Computed values

We ran DFT-LDA on Pb2CoZnS4 (P4/mmm) and found that its average DOS within approximately ±0.2 eV of the Fermi level is 0.566 states/eV per atom and its spin polarisation near the Fermi level is -71.37 %.
When NaCl-type InP is calculated with GGA-PBE, the average DOS within approximately ±0.2 eV of the Fermi level is 0.555 states/eV per atom and the mean Fermi velocity ⟨v_F⟩ is 7.092 10⁵ m/s.
When Pb2ZrNbO6 (P4/mmm) is calculated with GGA-PBEsol, the average DOS within approximately ±0.2 eV of the Fermi level is 0.324 states/eV per atom.
When SnGe2 (Pnnm) is calculated with GGA-PBE, the average DOS within approximately ±0.2 eV of the Fermi level is 0.485 states/eV per atom.
When ReCl6 (R-3) (-3% uniaxial strain along [0001]) is calculated with SCAN, the average DOS within approximately ±0.2 eV of the Fermi level is 0.459 states/eV per atom, the spin polarisation near the Fermi level is 99.97 % and the maximum atom-resolved spin moment is 1.014 μB.
When La2Ag4CaCd (P4/mmm) is calculated with GGA-PBEsol, the average DOS within approximately ±0.2 eV of the Fermi level is 0.736 states/eV per atom.
We ran GGA-PBE on hexagonal FeGe (+1.2% shear strain between [0001] and [1-100]) and found that its average DOS within approximately ±0.2 eV of the Fermi level is 0.705 states/eV per atom, its spin polarisation near the Fermi level is -41.92 % and its maximum atom-resolved spin moment is 1.536 μB. When unstrained FeGe (hexagonal, P6/mmm) is measured, the ordered moment is 1.67 μB (for Fe, 4.2 K).
When ZrWSe4 (P2/m) is calculated with GFN1-xTB (tight binding) (remark: doubtful: it relaxed to a cell whose proportions differ from the given one's by over 8%), the average DOS within approximately ±0.2 eV of the Fermi level is 0.839 states/eV per atom, the G_H is 19.13 GPa and the polycrystalline Young's modulus (Hill) is 49.41 GPa.
We ran WC on W2C (P-31m) (-1.5% biaxial strain in the (0001) plane) and found that its average DOS within approximately ±0.2 eV of the Fermi level is 0.593 states/eV per atom.
When AuCoAs2 (P-3m1) (+3% biaxial strain in the (10-10) plane) is calculated with WC, the average DOS within approximately ±0.2 eV of the Fermi level is 0.724 states/eV per atom, the mean Fermi velocity ⟨v_F⟩ is 3.812 10⁵ m/s, the ΔE vs. the undeformed cell is 13.51 meV/atom and the direction-averaged in-plane stress σ_ip (positive for tension) is 4.412 GPa.
When W3Ru (Pm-3n) is calculated with GGA-PBEsol, the average DOS within approximately ±0.2 eV of the Fermi level is 1.032 states/eV per atom.
When Cd3AsBi (Cmme) is calculated with GGA-PBE, the average DOS within approximately ±0.2 eV of the Fermi level is 0.349 states/eV per atom.
We ran GGA-PBEsol on ordered Zr2AlSb0.5P0.5 (Pm) and found that its average DOS within approximately ±0.2 eV of the Fermi level is 0.337 states/eV per atom.
When AuSn2Sb2 (C222) (-2.25% uniaxial strain along [100], other dimensions held) is calculated with GGA-PBEsol, the average DOS within approximately ±0.2 eV of the Fermi level is 0.480 states/eV per atom, the ΔE vs. the undeformed cell is 4.184 meV/atom and the applied uniaxial stress (σ > 0 for tension) is -2.465 GPa.
When Si4C (C2/m) is calculated with GGA-PBEsol, the average DOS within approximately ±0.2 eV of the Fermi level is 0.089 states/eV per atom.
When EuGe2-type CaSi2 (P-3m1) is calculated with RPBE, the average DOS within approximately ±0.2 eV of the Fermi level is 0.177 states/eV per atom and the mean Fermi velocity ⟨v_F⟩ is 6.194 10⁵ m/s.
We ran GGA-PBEsol on MoAg (Cmme) and found that its average DOS within approximately ±0.2 eV of the Fermi level is 0.606 states/eV per atom, its mean Fermi velocity ⟨v_F⟩ is 5.638 10⁵ m/s, its Drude plasma energy ħω_p averaged over directions is 6.255 eV and its ρ × λ (directional average) is 8.609 10⁻¹⁶ Ω m².
When RuCuAl4 (P4/mmm) (+0.75% biaxial strain in the (110) plane) is calculated with GGA-PBE, the average DOS within approximately ±0.2 eV of the Fermi level is 0.350 states/eV per atom, the ΔE vs. the undeformed cell is 1.123 meV/atom and the direction-averaged in-plane stress σ_ip (positive for tension) is 1.430 GPa.
When Ti2TaPd3Si3 (Amm2) (+1.5% shear strain between [010] and [100]) is calculated with DFT-LDA, the average DOS within approximately ±0.2 eV of the Fermi level is 0.500 states/eV per atom.
We ran BLYP on Na4RuPtSb4 (C2/m) (+2.25% uniaxial strain along [010]) and found that its average DOS within approximately ±0.2 eV of the Fermi level is 0.465 states/eV per atom.
We ran GGA-PBEsol on Ru2NiGe2Si (P3m1) (at 9 GPa) and found that its average DOS within approximately ±0.2 eV of the Fermi level is 0.954 states/eV per atom.
We ran LAK on HfZr2NbSi4 (Pmm2) and found that its average DOS within approximately ±0.2 eV of the Fermi level is 0.434 states/eV per atom.
When PtPd3Ge2Si2 (Pm) is calculated with optB88-vdW, the average DOS within approximately ±0.2 eV of the Fermi level is 0.260 states/eV per atom.
When Ti2CN (R-3m) is calculated with vdW-DF2, the average DOS within approximately ±0.2 eV of the Fermi level is 0.386 states/eV per atom and the mean Fermi velocity ⟨v_F⟩ is 5.238 10⁵ m/s.
We ran GGA-PBE on ScNbNi2 (Pm) (-1.2% uniaxial strain along [100]) and found that its average DOS within approximately ±0.2 eV of the Fermi level is 0.714 states/eV per atom and its mean Fermi velocity ⟨v_F⟩ is 2.133 10⁵ m/s.
We ran DFT-LDA on La2HgGeO6 (P4/mmm) and found that its average DOS within approximately ±0.2 eV of the Fermi level is 0.293 states/eV per atom.
We ran rev-vdW-DF2 on GeSc2S2Te2 (R3m) and found that its average DOS within approximately ±0.2 eV of the Fermi level is 0.846 states/eV per atom.
When an ultrathin sheet of MoTiS2Te2 is calculated with PBE+rVV10L, the average DOS within approximately ±0.2 eV of the Fermi level is 0.859 states/eV per atom.
When γ-TiCu (P4/nmm) (at 16 GPa) is calculated with GGA-PBE, the average DOS within approximately ±0.2 eV of the Fermi level is 0.562 states/eV per atom and the mean Fermi velocity ⟨v_F⟩ is 4.033 10⁵ m/s.
When ordered Zr0.4Ti0.6N (R-3m) (+1% biaxial strain in the (0001) plane, other dimensions held) is calculated with PW91, the average DOS within approximately ±0.2 eV of the Fermi level is 0.419 states/eV per atom.
We ran TPSS on ordered AlTe0.5Se0.5 (P4/mmm) (remark: doubtful) and found that its average DOS within approximately ±0.2 eV of the Fermi level is 0.472 states/eV per atom and its mean Fermi velocity ⟨v_F⟩ is 7.999 10⁵ m/s.
When CoNi4Cu5 (P-6m2) is calculated with GGA-PBEsol (remark: doubtful), the average DOS within approximately ±0.2 eV of the Fermi level is 1.146 states/eV per atom.